First-principles data

1. oxygen vacancy in amorphous mixed In–Zn oxide, metal ratio In:Zn = 1:5, 150-atom sample no. 2: HISS (remark: a learned potential made the glass; not checked against measurements) transition level below conduction band (+2/0, between each charge's most stable site) -0.32 eV
2. O dangling bond (backed by one Si) with added H near the interface of SiO2 on Si(001) (model 4), 7.4 Å into the amorphous SiO2 from interface 1: DFT-HSE06 (remark: one site in one model; a lower structure may be missing; this method missed its lab check) passivation reaction energy (negative if exothermic) exchanging atoms with H2 molecules (Fermi level at mid-gap of Si) -2.72 eV
3. amorphous oxide of Ga and Zn in the atomic ratio 5:1, O atom (neighbours Ga at 1.76 Å (which has 3 O), Ga at 1.79 Å (4 O); 2.21 Å from the defect) at an O vacancy holding one H (charge +1; as H on metal; the missing O was bonded to 3 Ga; nearest metals Ga at 1.7 Å, Ga at 1.8 Å, Ga at 2.2 Å, Ga at 3.5 Å and Ga at 3.5 Å): DFT-r2SCAN (remark: such values missed their lab check; a learned potential made the glass; the sign means little, as η is near 1) quadrupole coupling C_Q of ¹⁷O -5.18 MHz, field-gradient asymmetry η 0.94
4. hydroxylated monoclinic HfO2(001), with 7.6 bridging OH per nm², surface O atom (bonded to H and 2 Hf; level with the surface's top heavy atom; one of 4 alike): PBEsol ΔSCF on r2SCAN+rVV10 geometries (remark: its lab check passed, but had no case like this) core-level O 1s binding energy (from the vacuum level, calibrated to one measured line) 536.48 eV, core-level O 1s binding-energy shift (relative to the substrate's own line) 1.08 eV
5. gaseous WI3: PBE0-D3(BJ) energy of the broken-symmetry doublet relative to the quartet 62.9 kJ/mol
6. Y-substituted polar orthorhombic Hf0.5Zr0.5O2 with Y on 12.5% of cation sites and 3.12% of the O sites vacant to compensate it, stress-free, one quasi-random Hf14Zr14Y4O62 cell: DFT (LDA) (remark: not checked against measurements) Hill bulk modulus 222 GPa, Hill shear modulus 90 GPa
7. free pair of neutral rhodium and iridium atoms, lowest electronic state found, classical scattering by the repulsive part of the potential, by centre-of-mass energy: scalar-relativistic PBE0 (remark: not checked against measurements) momentum-transfer cross section (at 100 eV) 4.90 Å², momentum-transfer cross section (at 300 eV) 3.34 Å², momentum-transfer cross section (at 1000 eV) 2.01 Å², momentum-transfer cross section (at 3000 eV) 1.14 Å²
8. one W-for-Si substitution 0.4 Å deep in ZrSi2(021) with Si termination, axes c < a < b, W relaxes off the site: BEEF-vdW on rescaled rev-vdW-DF2 geometries (remark: the same calculation in rev-vdW-DF2 missed its lab check on pure metals; a host atom moved far off its site) substitution energy (W taken from solid W, Si returned to solid Si) 2.04 eV, segregation energy (from the like site 5.3 Å deep, negative if this site is favored) -1.12 eV
9. SnF4(001) slab, reaction Sn(py)2* + 4 F* → Sn vacancy + SnF4(py)2(g) (py = pyridine) at a top Sn atom (originally bonded to 6 F), 1.65 nm² cell: r2SCAN+rVV10 (remark: not checked against measurements; a state may be metastable) desorption energy of the etch product 4.50 eV
10. pristine surface of amorphous InGaZnO4, F atom (bonded to C; F-C 1.33 Å; one of 3 alike) of intact adsorbed hexafluoroacetylacetone (enol), coverage 0.86 per nm²: HSE06 ΔSCF on r2SCAN+rVV10 geometries (remark: its lab check passed, but had no case like this; one small patch, and a learned potential made the glass; at best metastable, as a reacted form is lower; a bond of the surface opens) core-level F 1s binding energy (from the vacuum level of the adsorbate-free surface, calibrated to one measured line) 694.23 eV
11. gas-phase ion-pair formation e⁻ + TaF5(thf) → TaF4(thf)⁺ + F⁻ + e⁻, thf: tetrahydrofuran: ωB97M-V//ωB97X-D3(BJ) (remark: not checked against measurements) thermochemical threshold energy at 0 K 9.02 eV
12. reaction cyclo[C(CH3)CH2CH2CHCH]* → MeCpH* + H* on Sc/Si-terminated ScSi(010) (axes c < a < b), MeCpH: 1-methylcyclopentadiene: harmonic transition-state theory on RPBE//rev-vdW-DF2 (remark: the program warned about an electronic state; the barrier may be too low, as DFT didn't follow the whole path) log10 of the forward rate constant in s⁻¹ (200 °C) 2.8, log10 of the forward rate constant in s⁻¹ (300 °C) 4.5, log10 of the forward rate constant in s⁻¹ (400 °C) 5.7
13. a-InGaZnO (In:Ga:Zn = 3:1:1), In atom (bonded to 5 O; 2.95 Å from the defect) at interstitial H (charge -1; as a hydroxyl; nearest metals In at 2.4 Å, In at 2.5 Å, In at 2.9 Å, Ga at 2.9 Å and Ga at 3.3 Å): LAK on r2SCAN geometries (remark: such values missed their lab check, which had only other elements; a learned potential made the glass; metals trap two of the electrons, and in HSE06 such forms are almost never as stable as charge +1) quadrupole coupling C_Q of ¹¹⁵In 159 MHz
14. F on O's site in amorphous In-Zn oxide (In:Zn = 5:1), mean over sites, Fermi level at the conduction band minimum, against ½F2 and ½O2: HISS (remark: a learned potential made the glass; not checked against measurements; some sites trap no further electrons; some of its traps are shallow in r2SCAN, and may ionise in a larger cell) formation energy (charge -1) 0.57 eV
15. amorphous In-Ga-Zn oxide (In:Ga:Zn = 1:1:4), Zn atom (bonded to 3 O and 1 H; to 4 O without the defect; 1.74 Å from the defect) at an O vacancy holding one H (charge -1; as H on metal; the missing O was bonded to 1 Ga and 2 Zn; nearest metals Ga at 1.9 Å, Zn at 2.0 Å, Zn at 2.5 Å, Zn at 3.5 Å and Zn at 3.6 Å): DFT-r2SCAN (remark: such values missed their lab check; a learned potential made the glass; metals trap two of the electrons, and in HSE06 such forms are almost never as stable as charge +1; includes a lasting rearrangement of the glass) quadrupole coupling C_Q of ⁶⁷Zn 16.2 MHz, field-gradient asymmetry η 0.69
16. one copper atom incorporated substitutionally on the tantalum sublattice 3.3 Å beneath the epsilon-TaN(10-11) surface terminated by nitrogen: rev-vdW-DF2 height of Cu above the clean surface's top atoms -3.22 Å, displacement of Cu from the lattice site 0.13 Å, distance from Cu to the nearest N 2.02 Å, Bader charge of Cu 0.41 e, largest displacement of a host atom 0.10 Å
17. the reaction TiCl4* → TiCl3* + Cl* on Si-terminated TiSi(210) (axes b < c < a): harmonic transition-state theory on optB88-vdW//rev-vdW-DF2 (remark: the same calculation in rev-vdW-DF2 missed its lab check on barriers) log10 of the forward rate constant in s⁻¹ (200 °C) 9.9, log10 of the forward rate constant in s⁻¹ (300 °C) 10.4, log10 of the forward rate constant in s⁻¹ (400 °C) 10.8, log10 of the backward rate constant in s⁻¹ (300 °C, per site at unit coverages) 8.4, log10 of the reaction probability per collision from the gas (300 °C) 0.0
18. Si-doped tetragonal Hf0.5Zr0.5O2 (P42/nmc) with 6.25% of the cation sites substituted, clamped to the polar phase's (001) plane at -1% biaxial strain, in its own lowest orientation, one quasi-random Hf15Zr15Si2O64 cell: HSE06 on r2SCAN+rVV10 geometries (remark: not checked against measurements; the tetragonal cell is distorted, and is tetragonal only on average) computed band gap (counting any defect levels) 5.88 eV
19. C in Fd-3m, Te on C's site, charge -1, 1 unpaired electron, Te relaxed off the site: DFT-r2SCAN on-site force constant of Te (softest direction) 34.2 eV/Å², on-site force constant of Te (intermediate direction) 46.0 eV/Å², on-site force constant of Te (stiffest direction) 58.3 eV/Å²
20. CO loss from RhCl(CO)2* to give RhCl(CO)* and CO* on Rh(111) with a pre-existing adlayer of 7.9 CO per nm², 1.01 nm² cell: harmonic transition-state theory on optB88-vdW//rev-vdW-DF2 (remark: the same calculation in rev-vdW-DF2 missed its lab check on clean surfaces' barriers; any barrier to entering the layer is left out; may be too fast, as any rise to the separated fragments isn't counted) log10 of the reaction probability per collision from the gas (300 °C, if the layer doesn't block it) 0.0
21. added Al atom in a-Ti47N33O20, relaxed from the largest voids, mean over sites: PBEsol on r2SCAN geometries (remark: the same calculation in r2SCAN missed its lab check; a learned potential made the glass; single hops understate the barrier to diffusion) barrier of the easiest single hop 1.12 eV, solution energy at the easiest hop's saddle (against bulk Al) 0.98 eV
22. reaction Ru(PhEt)(chd)* → Ru(PhEt)* + chd* on Ru(0001), PhEt: ethylbenzene, chd: 1,3-cyclohexadiene: r2SCAN+rVV10//rev-vdW-DF2 (remark: the same calculation in rev-vdW-DF2 missed its lab check; the path may rise further; only an estimate, as no saddle converged) activation barrier from the adsorbed reactant 1.80 eV, energy of the transition state relative to the gas-phase reactant -0.59 eV
23. GaO⁻ formation by electron attachment to gas-phase GaO2 with loss of a neutral oxygen atom: r2SCAN-D4//ωB97X-D3(BJ) (remark: not checked against measurements) thermochemical threshold energy at 0 K 0.92 eV
24. gas-phase dissociative ionization e⁻ + AlMe2(OH) → AlMe2 + OH⁺ + 2 e⁻: ωB97M-V//ωB97X-D3(BJ) (remark: not checked against measurements) thermochemical threshold energy at 0 K 18.65 eV